Calculations on SiH₂I₂* dissociation into SiH₂I* and I* on the Si-terminated (112) surface of tetragonal MoSi₂ with 6.5 preadsorbed Br atoms per nm² (periodic surface cell of 1.24 square nanometres) with harmonic transition-state theory on rev-vdW-DF2 (remark: this method missed its lab check on clean surfaces' barriers; the layer has a lower arrangement that the search missed; the barrier may be too high, as the path starts above the reactants' lowest state; the surface itself rearranges; the layer rearranges into a higher form than its reference, and a lower one may exist) yield a log10 of the reactive sticking probability at 300 °C, assuming no blocking by the layer of -19.6.
With harmonic transition-state theory on r²SCAN+rVV10//rev-vdW-DF2, we obtain for the reaction Co(iPr-amd)2* → Co(CH3CH(CH3)NC(CH2)NCH(CH3)CH3)(iPr-amd)* + H* on Si-terminated CoSi2(111) precovered with 6.1 Co per nm² (1.49 nm² cell, iPr-amd: N,N'-diisopropylacetamidinate) (remark: the same calculation in rev-vdW-DF2 missed its lab check on clean surfaces' barriers; may include the slab's own magnetism; the program warned about an electronic state; may be too fast, as any rise to the separated fragments isn't counted; may be bound too weakly, as this method favours another spin) a log10 of the reactive sticking coefficient at 300 °C of 0.0.
Calculations on the reaction HCOOH* → HCO* + OH* on Ru(10-15) precovered with 2.4 Me-amd per nm² (1.69 nm² cell, Me-amd: N,N'-dimethylacetamidinate) with harmonic transition-state theory on optB88-vdW//rev-vdW-DF2 (remark: the same calculation in rev-vdW-DF2 missed its lab check on clean surfaces' barriers; any barrier to entering the layer is left out) yield a log10 of the reactive sticking probability at 300 °C, assuming no blocking by the layer of 0.0.
With harmonic transition-state theory on optB88-vdW//rev-vdW-DF2, we obtain for HCHO* → HCO* + H* on Rh(111) precovered with 9.9 CO/nm² (periodic surface cell of 1.01 square nanometres) (remark: the same calculation in rev-vdW-DF2 missed its lab check on clean surfaces' barriers; the barrier may be too high, as the path starts above the reactants' lowest state; any barrier to entering the layer is left out) a log10 of the reactive sticking probability at 300 °C, assuming no blocking by the layer of -2.6.
Calculations on the splitting of surface-bound Si₂H₆ into adsorbed SiH₃SiH₂ and one hydrogen adatom on the silicon-terminated (101̄2) face of TaSi₂ precovered with 6.5 iodine atoms per square nanometer (periodic surface cell of 1.53 square nanometres) with harmonic transition-state theory on rev-vdW-DF2 (remark: this method missed its lab check on clean surfaces' barriers; the surface itself rearranges; the layer rearranges into a higher form than its reference, and a lower one may exist; the search may have missed a lower arrangement of the layer; any barrier to entering the layer is left out) yield a log10 of the reactive sticking probability at 300 °C, assuming no blocking by the layer of -11.8.
Calculations on the reaction AlH3(N(CH3)3)* → AlH3* + N(CH3)3* on Ir(111) precovered with 1.9 hfac per nm² (1.61 nm² cell, hfac: hexafluoroacetylacetonate) with harmonic transition-state theory on RPBE//rev-vdW-DF2 (remark: the barrier may be too high, as the path starts above the reactants' lowest state; only an estimate, as no saddle converged; may be too fast, as any rise to the separated fragments isn't counted; further bonds break past the saddle) yield a log10 of the reactive sticking probability at 300 °C, assuming no blocking by the layer of -0.2.
With harmonic transition-state theory on RPBE//rev-vdW-DF2, we obtain for cleavage of SiH₃Cl* into SiH₃* and Cl* on CoSi(100) with Co/Si termination and 8.5 preadsorbed Cl per nm² (periodic surface cell of 1.17 square nanometres) (remark: the saddle has no imaginary mode on a rigid slab; the layer rearranges into a higher form than its reference, and a lower one may exist) a log10 of the reactive sticking probability at 300 °C, assuming no blocking by the layer of -47.4.
Calculations on the surface reaction Mo(N(CH₃)₂)4(a) → Mo(CH₃NCH₂)(N(CH₃)₂)3(a) + H(a) on Mo(321) with a preadsorbed CH₃ density of 5.4 nm⁻² (periodic surface cell of 1.67 square nanometres) with harmonic transition-state theory on RPBE//rev-vdW-DF2 (remark: the layer rearranges into a higher form than its reference, and a lower one may exist; the search may have missed a lower arrangement of the layer; may be too fast, as any rise to the separated fragments isn't counted) yield a log10 of the reactive sticking probability at 300 °C, assuming no blocking by the layer of -35.0.